Computed values

r2SCAN gives epsilon1-tricopper germanide a lightness (L*) of 78, a color coordinate a* of -1, a b* value of -6 and a C*$_{ab}$ of 6. HSE06 gives C17H12N2O4 in P-1 a theoretical E$_{gap}$ of 2.8 eV. HSE06 predicts that Ca$_{2}$CoIrO$_{6}$ in No. 14 has a theoretical E$_{gap}$ of 1.5 eV. r²SCAN+rVV10 gives Ba2AgS2I2 in I4/mmm a lightness (L*) of 42, a color coordinate a* of 14, a b* value of 8 and a C*$_{ab}$ of 16. r²SCAN+rVV10 predicts that Bi$_{4}$La$_{3}$Pt$_{3}$ in No. 220 has a 400–700 nm absorption cross section per volume of a sphere in water in the small-particle limit of 12 μm²/μm³ and a 700–1350 nm absorption cross section per volume of a sphere in water in the small-particle limit of 7.0 μm²/μm³. r2SCAN predicts that Ac$_{2}$O$_{2}$S in No. 164 has a S 3p electron count per atom (filled states) of 4.6 and a mean energy of the filled sulfur 3p states measured from the valence band edge of -0.76 eV. r2SCAN gives CoMn in No. 221 an incompressibility of 206 GPa. r²SCAN+rVV10 predicts that C$_{14}$H$_{23}$NOSi in No. 2 has an elastic modulus c$_{24}$ of -1.5 GPa, an elastic modulus c$_{25}$ of -0.3 GPa, an elastic modulus c$_{26}$ of -1.2 GPa, an elastic modulus c$_{34}$ of -0.5 GPa, an elastic modulus c$_{35}$ of 3.1 GPa and an elastic modulus c$_{36}$ of 2.0 GPa.